{"formula": "the gas-phase dissociative ionization e⁻ + AlCl3(CO) → AlCl2(CO) + Cl⁺ + 2 e⁻", "xc": "B2GP-PLYP-D3(BJ)//ωB97X-D3(BJ)", "remark": "not checked against measurements", "0 K thermochemical threshold energy [eV]": 17.92}
{"formula": "gas-phase DEA reaction ZnCl(NSi2H6) + e⁻ → Zn(NSi2H6) + Cl⁻", "xc": "ωB97M-V//ωB97X-D3(BJ)", "remark": "not checked against measurements", "0 K thermochemical threshold energy [eV]": 0.95}
{"formula": "gas-phase dissociative ionization e⁻ + BH2(NMe2) → BH(NMe2)⁺ + H + 2 e⁻", "xc": "PBE0-D3(BJ)//ωB97X-D3(BJ)", "remark": "not checked against measurements", "0 K thermochemical threshold energy [eV]": 10.83}
{"formula": "gas-phase dissociative electron attachment e⁻ + iPrCpH → C5H5 (SMILES [C]1=CC=CC1) + iPr⁻", "case": "parent molecule: 1-isopropylcyclopentadiene", "xc": "CCSD(T)//ωB97X-D3(BJ)", "remark": "not checked against measurements", "0 K thermochemical threshold energy [eV]": 4.71}
{"formula": "dissociative (e,2e) reaction of gas-phase MoOCl4 leading to neutral MoCl4 and the O⁺ ion", "xc": "CCSD(T)//ωB97X-D3(BJ)", "remark": "not checked against measurements; some of this molecule's thresholds have a large triples correction", "0 K thermochemical threshold energy [eV]": 18.33}
{"formula": "dissociative (e,2e) reaction of gas-phase TaF2(OH) leading to neutral TaF(OH) and the F⁺ ion", "xc": "r2SCAN-D4//ωB97X-D3(BJ)", "remark": "not checked against measurements; a ground state's spin is unsure", "0 K thermochemical threshold energy [eV]": 24.04}
{"formula": "the gas-phase dissociative ionization e⁻ + SeH(NEtMe) → SeH⁺ + NEtMe + 2 e⁻", "xc": "PBE0-D3(BJ)//ωB97X-D3(BJ)", "remark": "not checked against measurements", "0 K thermochemical threshold energy [eV]": 11.71}
{"formula": "gas-phase dissociative ionization e⁻ + FeCpH(CO) → FeCp(CO)⁺ + H + 2 e⁻", "xc": "ωB97M-V//ωB97X-D3(BJ)", "remark": "not checked against measurements; a ground state's spin is unsure", "0 K thermochemical threshold energy [eV]": 9.23}
{"formula": "the gas-phase ion-pair formation e⁻ + SiCl2(PH3) → SiCl2⁻ + PH3⁺ + e⁻", "xc": "ωB97M-V//ωB97X-D3(BJ)", "remark": "not checked against measurements", "0 K thermochemical threshold energy [eV]": 9.02}
{"formula": "gas-phase dissociative ionization e⁻ + YH(NHMe)2 → Y(NHMe)2⁺ + H + 2 e⁻", "xc": "r2SCAN-D4//ωB97X-D3(BJ)", "remark": "not checked against measurements", "0 K thermochemical threshold energy [eV]": 8.16}
{"formula": "dissociative electron ionisation of an isolated SrBr molecule into Sr⁺, neutral Br and 2 outgoing electrons", "xc": "r2SCAN-D4//ωB97X-D3(BJ)", "remark": "not checked against measurements", "0 K thermochemical threshold energy [eV]": 9.46}
{"formula": "the gas-phase dissociative electron attachment e⁻ + TaO2Cl → TaOCl⁻ + O", "xc": "ωB97M-V//ωB97X-D3(BJ)", "remark": "not checked against measurements", "0 K thermochemical threshold energy [eV]": 4.96}
{"formula": "the gas-phase dissociative ionization e⁻ + InCl(NH3) → In(NH3)⁺ + Cl + 2 e⁻", "xc": "r2SCAN-D4//ωB97X-D3(BJ)", "remark": "not checked against measurements", "0 K thermochemical threshold energy [eV]": 9.61}
{"formula": "gas-phase dissociative ionization e⁻ + BBr3(NCMe) → BBr3 + MeCN⁺ + 2 e⁻", "case": "NCMe: acetonitrile", "xc": "CCSD(T)//ωB97X-D3(BJ)", "remark": "not checked against measurements", "0 K thermochemical threshold energy [eV]": 12.59}
{"formula": "gas-phase dissociative electron attachment e⁻ + Ti(OtBu)3 → Ti(OtBu)2 + OtBu⁻", "xc": "ωB97M-V//ωB97X-D3(BJ)", "remark": "not checked against measurements", "0 K thermochemical threshold energy [eV]": 2.94}
{"formula": "the gas-phase ion-pair formation e⁻ + Se(iPr)2 → Se(iPr)⁻ + iPr⁺ + e⁻", "xc": "ωB97M-V//ωB97X-D3(BJ)", "remark": "not checked against measurements", "0 K thermochemical threshold energy [eV]": 7.93}
{"formula": "the gas-phase dissociative ionization e⁻ + NbFCl3 → NbFCl2⁺ + Cl + 2 e⁻", "xc": "PBE0-D3(BJ)//ωB97X-D3(BJ)", "remark": "not checked against measurements", "0 K thermochemical threshold energy [eV]": 12.26}
{"formula": "dissociative (e,2e) reaction of gas-phase ZrCl3I leading to neutral ZrCl2I and the Cl⁺ ion", "xc": "PBE0-D3(BJ)//ωB97X-D3(BJ)", "remark": "not checked against measurements", "0 K thermochemical threshold energy [eV]": 17.83}
{"formula": "the gas-phase dissociative electron attachment e⁻ + ZrF(OH)2 → Zr(OH)2⁻ + F", "xc": "r2SCAN-D4//ωB97X-D3(BJ)", "remark": "not checked against measurements", "0 K thermochemical threshold energy [eV]": 6.53}
{"formula": "the gas-phase ion-pair formation e⁻ + SiCl2(NiPr2) → SiCl2⁻ + NiPr2⁺ (rearranged) + e⁻", "xc": "B2GP-PLYP-D3(BJ)//ωB97X-D3(BJ)", "remark": "not checked against measurements", "0 K thermochemical threshold energy [eV]": 6.15}
{"formula": "gas-phase dissociative ionization e⁻ + tBuF → CH3CFCH3 + CH3⁺ + 2 e⁻", "case": "parent molecule: tert-butyl fluoride", "xc": "CCSD(T)//ωB97X-D3(BJ)", "0 K thermochemical threshold energy [eV]": 13.66}
{"formula": "Cl atom elimination from MoCl4I upon gas-phase electron capture to leave the MoCl3I⁻ anion", "xc": "B2GP-PLYP-D3(BJ)//ωB97X-D3(BJ)", "remark": "not checked against measurements", "0 K thermochemical threshold energy [eV]": -0.57}
{"formula": "Cl atom elimination from GaCl2(NH2) upon gas-phase electron capture to leave the GaCl(NH2)⁻ anion", "xc": "PBE0-D3(BJ)//ωB97X-D3(BJ)", "remark": "not checked against measurements", "0 K thermochemical threshold energy [eV]": 2.09}
{"formula": "the gas-phase dissociative ionization e⁻ + MoCp2Me2 → MoCp2Me⁺ + CH3 + 2 e⁻", "xc": "ωB97M-V//ωB97X-D3(BJ)", "remark": "not checked against measurements; a ground state's spin is unsure", "0 K thermochemical threshold energy [eV]": 7.67}